First-principles data

monoclinic Ta2W2Mo (space group Cm, no. 8), (0 1 0) facet, 4.5 Å film
functional: r2SCAN+rVV10
N(E) within ~0.2 eV of EF: 1.184 states/eV per atom